Ge/MgSe heterojunction on In0.3125Ga0.6875As(110); HSE06 with spin–orbit coupling; hole barrier from Ge into MgSe: 2.55 eV; theoretical Eg(Ge): 0.218 eV; theoretical Eg(MgSe): 3.50 eV
KMgH3(110) with a NaBr(100) overlayer; r2SCAN+rVV10 with HSE06 band edges; hole barrier from NaBr into KMgH3: -1.76 eV; electron barrier from KMgH3 into NaBr: -0.0410 eV
ZrSb (P6_3/mmc); r²SCAN; calculated density: 6.92 g/cm³; cohesive energy per atom: 4.91 eV atom⁻¹; DOS at the Fermi level: 0.655 per eV per atom
Zn2GaTaN4 (Pmn2_1); r²SCAN; bulk modulus B0: 172 GPa
Tl(10-10)/antimonene monolayer; r2SCAN+rVV10 with HSE06 band edges (remark: this method failed a lab check: a barrier's change between two contacts, against spectra); electron injection barrier: 0.572 eV; hole injection barrier: 0.897 eV
InP(100) with a cubic CdS(100) overlayer, coincidence cell 2; r2SCAN+rVV10; d_min (film–substrate): 2.51 Å; interface dipole Δ: 0.639 eV
FeSe2(010) with a MgCl2(0001) overlayer; r2SCAN+rVV10; work per unit area to separate the interface into two free surfaces: 0.190 J/m^2; d_min (film–substrate): 3.51 Å; interface dipole Δ: -0.128 eV
MgY on amorphous HfSiO4; r²SCAN (remark: a learned potential made the glass; this method failed a lab check: effective work function on HfO₂); eWF: 3.61 eV